| compound | space group | case | functional | volume [Å³/atom] |
|---|---|---|---|---|
| PtPd₃Mn₄ | I4/mmm | -2.4% axial strain in the [100] direction | HSE06 | 15 |
| Hf₂PtPd | Amm2 | - | r²SCAN+SOC | 19 |